compound & system & functional & remark & result \\
\hline
α-cristobalite SiO2(101) with 4.9 OCH3 per nm² & reaction OMe* + HfCl4 → Cl* + HfCl3(OMe), 1.63 nm² cell & rev-vdW-DF2//r²SCAN+rVV10 & r2SCAN+rVV10 missed its lab check on barriers & activation barrier (from the adsorbed state) 1.30 eV; transition-state energy (relative to the separated reactants) 0.56 eV \\
a-HfO₂ slab with 6.7 surface OH per nm² & reaction O-[C2H6ClSi]* + Hf(NMe2)4 → O-Hf(NMe2)3* + [C2H6ClSi]NMe2 (Hf(NMe2)4 = tetrakis(dimethylamido)hafnium) at a full inhibitor layer of dichlorodimethylsilane (bound by SiMe2Cl2 + H* → SiC2H6Cl* + HCl; 3.3 per nm²), lateral cell area: 1.19 nm² & r²SCAN+rVV10 & not checked against measurements; one patch of a glass that a learned potential made & reaction energy (from the separated reactants to the adsorbed products) 0.78 eV \\
bare TiN(100) slab & MoCl5 adsorbed on a full inhibitor layer of benzaldehyde (bound by benzaldehyde → benzaldehyde*; 2.2 per nm²), lateral cell area: 1.78 nm² & rev-vdW-DF2//r²SCAN+rVV10 & not checked against measurements & molecular adsorption energy (negative if bound) -3.56 eV \\
clean (110) surface of tungsten & reaction C4H4N* + H2O → pyrrole + OH* at a full inhibitor layer of pyrrole (bound by pyrrole → C4H4N* + ½ H2; 4.7 per nm²), lateral cell area: 1.48 nm² & rev-vdW-DF2//r²SCAN+rVV10 & r2SCAN+rVV10 missed its lab check on layers' densities and losses & activation barrier (from the adsorbed state) 0.73 eV; transition-state energy (relative to the separated reactants) 0.30 eV; reaction energy (from the separated reactants to the adsorbed products) -1.06 eV; reaction energy (from the separated reactants to the separated products) 0.20 eV; desorption energy of the gaseous product 1.26 eV \\
clean (111) surface of copper & reaction RuO4 → RuO4* (between the inhibitors) at a full inhibitor layer of thiophene (bound by thiophene → C4H3S* + ½ H2; 4.7 per nm²), 1.48 nm² surface unit cell, gas-phase pressure of 10 Pa & transition-state theory on optB88-vdW//r²SCAN+rVV10 & not checked against measurements; from a constrained structure, not a true saddle; the adsorbed precursor is ionized, so this holds only at about one per cell; the inhibitors move aside, over an unknown barrier; the top may be a constrained point on the way into the layer; with estimated vibrations & Arrhenius activation energy of the reaction from the adsorbed state (250 °C) 0.49 eV; log10 of the rate constant of the reaction from the adsorbed state in s⁻¹ (250 °C) 7.1 \\
clean (0001) surface of ruthenium & tricarbonyl(trimethylenemethane)ruthenium adsorbed on a full inhibitor layer of phenol (bound by phenol → C6H5O* + ½ H2; 2.5 per nm²), 1.57 nm² surface unit cell, gas-phase pressure of 10 Pa & transition-state theory on optB88-vdW//r²SCAN+rVV10 & not checked against measurements; with estimated vibrations & log10 of the equilibrium fractional coverage by the intact molecule, ignoring reactions (250 °C) -7.7 \\